| compound | system | theory | remark | ΔE_max of the proposed path (covered − clean surface, gas-phase reference) [eV] |
|---|---|---|---|---|
| the reaction IrCp(CO)2* → Ir(CO)2* + (Cp)* on Ir(211) precovered with 7.7 O per nm² | 1.82 nm² cell | rev-vdW-DF2 | this method missed its lab check on clean surfaces' barriers; the barrier may be too high, as the path starts above the reactants' lowest state; no saddle was found on the path; the clean surface's value is doubtful | 3.15 |